Simulation summary

Crystal & Space group & Theory & N(EF) including spin-orbit coupling [per eV per atom] \\
\hline
Zr5NiSb9 & P4/n & DFT (r2SCAN) & 0.41 \\